Within r²SCAN+rVV10, the cubic LaAlO3 (110) (distorted by relaxation)/graphene interface (remark: this method missed its lab check) is found to have a bulk static εzz of the film material (z along the film normal) of 29.5 and a bulk ε∞ of the film material along the surface normal of 4.48.
Zn in place of Ge or Si at the interface of Si0.75Ge0.25 on Si(001) (0.84×10¹⁴ per cm²) was studied in r2SCAN (remark: the alloy is an ordered stand-in), where its ΔE_seg (bulk Si → interface) equals -0.25 eV and its E_seg (relative to bulk Si0.75Ge0.25) equals 0.05 eV.